At the r²SCAN level, a (010) slab of AlGa4InSb6 (#8) (13.1 Å film) shows an ionization potential of 4.9 eV.

At the HSE level, a (110) slab of Au2HfZn (#225) (4.6 Å film) (remark: doubtful: it includes the strain energy of another functional's geometry) shows an E_surf of 1.2 J/m2.

According to r²SCAN+rVV10, neutral antisite vanadium on the Ti sublattice (site 1 of 3) in Hf2N6Ti3V (#6) (24-atom cell, from the pure elements) (remark: doubtful: it includes the strain energy of another functional's geometry) has a defect formation enthalpy ΔHf of 1.4 eV.

According to GGA-PBEsol, Au_{Ru} (site 2 of 3) in Co6Cu5Ru3 (#156) (16.7% Au) (remark: doubtful) has an average DOS within approximately ±0.4 eV of the Fermi level of 0.918 states/eV per atom, a near-EF spin polarization of -26.75 % and a max. atomic spin moment ms of 1.638 μ_B.

At the r²SCAN level, Co5Pd3 (#160) shows a formation energy per atom of 0.1 eV atom⁻¹.

According to r²SCAN, Ge_{Ga} in FeGa2Ru3 (#123) (1 in 8) has an average DOS within approximately ±0.4 eV of the Fermi level of 0.742 states/eV per atom, a near-EF spin polarization of -1.03 %, a M_tot per cell of 0.335 μ_B and a max. atomic spin moment ms of 3.146 μ_B.

At the r²SCAN level, Al2GaN4Sc (#6) shows a one-third of the trace of the high-frequency dielectric tensor of 5.101 and a mean long-wavelength refractive index of 2.259.

At the HSE level, PdS3Si (#12) shows an absorption edge at α = 10 μm⁻¹ of 3.049 eV, a spectral reflectance at 589 nm of 22.33 %, a refractive index at 589 nm of 2.792, an optical constant k at λ = 589 nm of 0.000, a refractive index at 193 nm of 2.348 and an optical constant k at λ = 193 nm of 1.067.

According to PET-MAD-S 1.6 (machine-learned potential), PbSe2Sr (#123) has a G_VRH of 27.68 GPa, an aggregate Young's modulus Y (VRH) of 69.66 GPa, a stiffness matrix element C11 of 83.84 GPa, a stiffness matrix element C12 of 45.69 GPa, a stiffness matrix element C13 of 14.82 GPa and a stiffness matrix element C33 of 113.8 GPa.

According to HSE, Al5P4Sb (#8) has a calculated largest energy gap near the Fermi level of 1.260 eV and a calculated gap between the highest occupied and lowest unoccupied levels of 1.260 eV.

According to DFT-LDA, a sheet of Ge4S6TeSe (remark: doubtful) has a work function of 5.6 eV.

At the r²SCAN level, a (11-20) slab of SiSn (#186) (6.3 Å film, hydrogen-capped) shows an ionization potential of 5.2 eV.

According to PBEsol+DMFT, neutral v_{Ga} in FeGaInO4 (#74) (28-atom cell) has a largest long-lived d-shell local moment in the paramagnetic state of 4.750 μ_B and a maximum instantaneous local moment of a d shell of 4.774 μ_B.

According to SCAN+rVV10, Cd4O2TeSe (I-4) has a formation energy per atom of -0.8 eV atom⁻¹.

At the HSE level, neutral v_{Sn} (3-fold site) in CdPbS4Sn2 (#6) (32-atom cell) shows a calculated largest energy gap near the Fermi level of 0.848 eV and a calculated gap between the highest occupied and lowest unoccupied levels of 0.848 eV.

At the r²SCAN level, Ru_{Rh} in F6K2NaRh (#225) (1 in 4) shows a lattice parameter a of 8.340 Å, a mean dopant-site bond length (CN = 6) of 1.991 Å and an atomic volume change ΔΩ/Ω0 of 0.306 %.

According to GGA-PBEsol, a slab cut parallel to the (001) plane of Al3Ga2Zr (about 12 Å thick (on the ordered crystal's own axes), with In for the outermost Al) has a work function of 4.0 eV.

According to r²SCAN+rVV10, Mg_{Bi} in Ba2BiO6Ta (#148) (1 in 4) (remark: doubtful) has a substitution energy E_sub of -3.0 eV.

According to N12, neutral v_{S} (next to 2 Hf and 1 Ti) in HfS4Ti (#11) (36-atom cell) has a M_tot per cell of 0.002 μ_B and a max. atomic spin moment ms of 0.001 μ_B.

According to GGA-PBEsol, neutral Va_{Ga} in GaNV3 (#63) (30-atom cell) has an average DOS within approximately ±0.4 eV of the Fermi level of 0.825 states/eV per atom.

At the r²SCAN+D3(BJ) level, a (010) slab of strontium zirconate (SrZrO3) (#15) (10.0 Å film) shows a calculated smallest direct gap of 3.403 eV.

According to MACE-MPA-0+D3(BJ) (machine-learned potential), neutral O_{i} in CdMgSTe (#156) (36-atom cell, from the pure elements) has a defect formation enthalpy ΔHf of -1.2 eV.

At the r²SCAN level, MnRh3Sc2 (#164) shows an aggregate shear-wave velocity VS of 2.991 km/s and a Debye temperature from elastic constants of 397.9 K.

At the DFT-LDA level, a (10-10) slab of MoTa5 (#164) (12.0 Å film) (remark: doubtful: it includes the strain energy of another functional's geometry) shows an E_surf of 3.4 J/m2.

At the HSE level, Pt_{Cu} in CuGa2Rh4Zn (#123) (1 in 4) shows a substitution energy E_sub of 0.6 eV.

At the DFT-LDA level, Br_{Se} (3-fold site) in Sb3Se4 (#166) (1 in 16) shows an average DOS within approximately ±0.4 eV of the Fermi level of 0.424 states/eV per atom.

At the SevenNet-l3i5 (machine-learned potential) level, Ba2Zn (#140) shows a lowest zone-centre optic mode frequency (negative when imaginary) of 29.12 cm-1.

According to rev-vdW-DF2, neutral Si_{i} in La2RhSi3 (#191) (24-atom cell) has an average DOS within approximately ±0.4 eV of the Fermi level of 0.384 states/eV per atom.

At the DFT-LDA level, a (010) slab of Ga2SSeTe (#9) (6.9 Å film) shows an ionization potential of 5.4 eV.

At the r²SCAN level, Se substituting for Cl (4-fold site) in RbCl3 (R-3m) (1 in 24) shows a lattice parameter a of 5.409 Å, a lattice constant c of 21.16 Å, a mean distance between the dopant and the closest atom of 2.137 Å and an atomic volume change ΔΩ/Ω0 of 1.633 %.

At the r²SCAN level, a neutral S vacancy (site 1 of 4) in CdZn6S7 (C2) (28-atom cell) shows an average outward relaxation of the first-neighbor shell around the defect of -0.219 Å and a maximum change in position of a host atom of 0.895 Å.

At the GGA-PBEsol level, neutral Mn_{Au} (site 2 of 3) in Au7Mn (#139) (32-atom cell) shows an average outward relaxation of the first-neighbor shell around the defect of -0.031 Å and a maximum change in position of a host atom of 0.067 Å.